{"formula": "bare TiN(100)", "case": "RuO4 adsorbed on a full inhibitor layer of butanal (bound by butanal → C4H7O* + ½ H2; 5.6 per nm²), less one molecule per cell,, 1.78 nm² cell", "xc": "r2SCAN+rVV10", "remark": "not checked against measurements", "non-dissociative adsorption energy (negative if bound) [eV]": -2.87}